First-principles data

Crystal; Space group; Case; Method; Remark; Result
adsorbate-free W(110); -; "surface W atom (bonded to 10 W, and to 2 C of the adsorbate; 0.1 Å above the adsorbate-free surface's top heavy atom) beside the adsorbed product of the step CoCp(CO)2 → Co(C5H5)(CO)* + CO*, surface coverage 0.88 nm⁻²"; r2SCAN+rVV10; the product may have lower forms; "shortest bond length W-W 2.71 Å; longest bond length W-W 3.17 Å; shortest bond length W-C (to the adsorbate) 2.09 Å; longest bond length W-C (to the adsorbate) 2.69 Å"
reaction Rh(acac)(CO)2* → Rh(CH3C(O)CHC(CH2)O)(CO)2* + H* on Rh(111) precovered with 1.3 acac per nm²; -; 1.57 nm² cell, acac: acetylacetonate; harmonic transition-state theory on rev-vdW-DF2; "this method missed its lab check on clean surfaces' barriers; may be too fast, as any rise to the separated fragments isn't counted"; "log10 of the forward rate constant in s⁻¹ (200 °C) 9.0; log10 of the forward rate constant in s⁻¹ (300 °C) 9.6; log10 of the forward rate constant in s⁻¹ (400 °C) 10.1; log10 of the reaction probability per collision from the gas (300 °C, if the layer doesn't block it) 0.0"
4H-SiC; P63mc; Gd on C's site, on the 2a site with 4 Si neighbours at a mean 1.89 Å; HSE06 hybrid DFT; "a further charge may be stable; a charge may not be stable; not checked against measurements"; highest stable charge 5 e
layered hexagonal (held flat) AlN with Y on 33.3% of the cation sites; -; stress-free, one quasi-random Al32Y16N48 cell; GGA-PBEsol; not checked against measurements; energy relative to the wurtzite phase 166.5 meV per formula unit
clean NiSi(010) (Pnma setting, b the shortest axis); -; reaction HfCl4 → HfCl3* + Cl* (with further changes of bonds), 1.13 nm² surface unit cell; optB88-vdW//r2SCAN+rVV10; "r2SCAN+rVV10 missed its lab check on barriers; the slab has a lower form"; transition-state energy (relative to the separated reactants) -1.26 eV
amorphous SiO2 bearing 4.1 OH groups per square nanometer; -; adsorbed product of the step O-H* + SiH3(NSi2H6) → O-SiH2(NSi2H6)* + H2, surface coverage 0.69 nm⁻²; r2SCAN on r2SCAN+rVV10 geometries; "one small patch, and a learned potential made the glass; the surface is metastable, as it has a lower form; the product may have lower forms"; shift of the vacuum level by the adsorbate (relative to the adsorbate-free surface) -0.13 eV
gas-phase dissociation Ru(dmbd)(CO) → Ru(CO) + dmbd; -; dmbd: 2,3-dimethylbutadiene; B2GP-PLYP-D3(BJ)//ωB97X-D3(BJ); not checked against measurements; bond dissociation energy at 0 K 2.97 eV
the reaction cyclo[CCH(O)CHCHCHCH]* → cyclo[CCH(O)CCHCHCH]* + H* on Mo(111); -; -; optB88-vdW//rev-vdW-DF2; the same calculation in rev-vdW-DF2 missed its lab check; activation barrier from the adsorbed reactant 0.85 eV
amorphous InGaZnO4; -; "O atom (bonded to 2 In and 1 Zn; 2.59 Å from the defect) at interstitial H (charge -1; as H on metal; nearest metals Zn at 1.6 Å, In at 2.0 Å, Zn at 2.5 Å, Zn at 2.5 Å and Ga at 3.0 Å)"; r2SCAN meta-GGA; "not checked against measurements; a learned potential made the glass; usually not the lowest form at this charge; without the cell's charged background, about 0.2 eV higher per unit of positive charge; with the core hole its sign may differ"; "initial-state O 1s binding-energy shift (relative to its element's mean in the defect-free film) -0.44 eV; initial-state O 1s binding-energy shift (relative to the same atom without the defect) -0.20 eV"
Cu_Ta in ε-TaN(10-11) (N termination, site depth 0.6 Å); -; -; RPBE on rescaled rev-vdW-DF2 geometries; the same calculation in rev-vdW-DF2 missed its lab check on pure metals; "substitution energy (Cu taken from solid Cu, Ta returned to solid Ta) 1.54 eV; segregation energy (from the like site 3.7 Å deep, negative if this site is favored) -2.59 eV"
the gas-phase dissociative ionization e⁻ + B(SiCl3)Cl2 → B(SiCl3)Cl + Cl⁺ + 2 e⁻; -; -; r2SCAN-D4//ωB97X-D3(BJ); not checked against measurements; thermochemical threshold energy at 0 K 17.99 eV
LaNiAsO; P4/nmm, no. 129; r2SCAN-relaxed structure; LAK + Boltzmann transport with a constant mean free path; not checked against measurements; "transverse orbital magnetoresistance Δρ/ρ (averaged over three axes, with field times mean free path at 100 T nm) 0.40 %; transverse orbital magnetoresistance Δρ/ρ (averaged over three axes, with field times mean free path at 1000 T nm) 28 %; longitudinal orbital magnetoresistance Δρ/ρ (averaged over three axes, with field times mean free path at 100 T nm) 0.20 %; longitudinal orbital magnetoresistance Δρ/ρ (averaged over three axes, with field times mean free path at 1000 T nm) 11 %"
amorphous Si3N4 with 4.3 NH2 and 4.3 NH per 100 Å² of surface; -; reaction N-H* + Ge2H6 → N-GeH3* + GeH4, 10 Pa gas pressure, 1.16 nm² cell; transition-state theory on rev-vdW-DF2//r2SCAN+rVV10; "this method missed its lab check on sticking probabilities; its edge-sharing tetrahedra may be unusually reactive; one patch of a glass that a learned potential made; the slab has a lower form"; "log10 of the net rate per site in s⁻¹, ignoring competing reactions (150 °C) -11.6; log10 of the net rate per site in s⁻¹, ignoring competing reactions (250 °C) -9.3; log10 of the net rate per site in s⁻¹, ignoring competing reactions (350 °C) -7.7; log10 of the net rate per site in s⁻¹, ignoring competing reactions (450 °C) -6.6"
HI* → H* + I* on N/Ti-terminated TiN(100); -; -; RPBE//rev-vdW-DF2; the saddle is mainly another motion than the bond's breaking; "activation barrier from the adsorbed reactant 0.04 eV; energy of the transition state relative to the gas-phase reactant 0.11 eV"
elementary step Al(CH2CHCH2)Cl2* → AlCl2* + CH2CHCH2* on NiAl(110) with mixed Al/Ni termination; -; -; optB88-vdW//rev-vdW-DF2; the same calculation in rev-vdW-DF2 missed its lab check; "activation barrier from the adsorbed reactant 0.45 eV; energy of the transition state relative to the gas-phase reactant -1.50 eV"
a free-standing (110) film of 6 cation layers cut from tetragonal (P42/nmc) HfO2; -; indexed on a 3.6 × 3.6 × 5.2 Å cell, with 2 × (O replaced by 2 F) on each face per 26 Å² cell; r2SCAN+rVV10; "not checked against measurements; it may have no barrier to the lower form; only metastable; the k-mesh can miss a band edge"; "ionisation energy (mean of both faces) 7.99 eV; electron affinity (mean of both faces) 2.91 eV; calculated band gap (counting any surface states) 5.1 eV"
SiO2 on Si(001) (model 3); -; "Si atom (bonded to 1 O at 1.64 Å and 2 Si at 2.32 to 2.33 Å; 0.0 Å from the defect's centre; 0.8 Å into the Si from the interface) at a Si dangling bond (backed by two Si and one O) (charge 0; spin moment 1 μB; 0.8 Å into the Si from the interface) in a stack"; HSE06 hybrid DFT; one small model of the interface; intrinsic-atomic-orbital (IAO) charge of Si (ground state) 0.55 e
first intermediate in the aqueous cleavage of the Si-O bond of SiF2-O in the ring SiF2O(SiH2O)3 (a cluster model of SiO2) by HF2⁻; -; "3 further explicit waters, etchant at 1 mol/L, associative path; at this point: adduct"; ωB97M-V/SMD//B3LYP-D4; -; "Si-O Wiberg bond order (bond to the leaving group) 0.66; intrinsic atomic orbital charge on the central Si 1.99 e; intrinsic atomic orbital charge on the leaving O -1.00 e"
gas-phase reaction SiH3(iBu) → SiH3 + iBu; -; -; a collision-limit estimate on PBE0-D3(BJ); not checked against measurements; "log10 of an upper bound on the high-pressure rate constant in s⁻¹ (200 °C) -18.6; log10 of an upper bound on the high-pressure rate constant in s⁻¹ (300 °C) -12.1; log10 of an upper bound on the high-pressure rate constant in s⁻¹ (400 °C) -7.4"
MgAl2O4 spinel; Fd-3m; interstitial As; DD-RSH-CAM; "a lower state may be missing; the host's gap may be too wide; this method missed its lab check"; "transition level above valence band (+3/+1) 5.15 eV; transition level below conduction band (+3/+1) 4.09 eV; transition level above valence band (+1/0) 5.36 eV; transition level below conduction band (+1/0) 3.88 eV; transition level above valence band (0/-1) 6.45 eV; transition level below conduction band (0/-1) 2.79 eV"
phosphorus–sulfur neutral-atom pair in isolation; -; state: lowest found, energy reference: free atoms; scalar-relativistic CCSD(T); not checked against measurements; "interaction energy (0.125 Å apart) 12000.4 eV; interaction energy (0.15 Å apart) 8769.4 eV; interaction energy (0.2 Å apart) 5075.2 eV; interaction energy (0.25 Å apart) 3189.9 eV; interaction energy (0.3 Å apart) 2157.9 eV; interaction energy (0.35 Å apart) 1560.3 eV"
Zr2Si; I4/mcm, no. 140; zirconium self-interstitial, interstitial void site, not a split interstitial, lowest-energy configuration found; PBEsol + dilute-defect thermodynamics with r2SCAN vibrations; not checked against measurements; "log10 of the equilibrium concentration per lattice site at 400 °C (stoichiometric crystal) -40.8; log10 of the equilibrium concentration per lattice site at 400 °C (0.2 at.% excess Si) -45.7; log10 of the equilibrium concentration per lattice site at 400 °C (0.2 at.% excess Zr) -34.9"
gaseous CrO3; -; name: chromium trioxide; ωB97X-D3(BJ); -; "Cr-O distance (center to ligand) 1.560 Å; O-Cr-O angle 117 degrees"
zinc-blende GaP; -; tungsten dopant on a gallium site; DD-RSH-CAM; -; "distance from the W atom to its nearest neighbour, P (charge +1) 2.36 Å; displacement of the W atom from the lattice site (charge +1) 0.07 Å; distance from the W atom to its nearest neighbour, P (charge 0) 2.33 Å; displacement of the W atom from the lattice site (charge 0) 0.03 Å; distance from the W atom to its nearest neighbour, P (charge -1) 2.30 Å; displacement of the W atom from the lattice site (charge -1) 0.02 Å"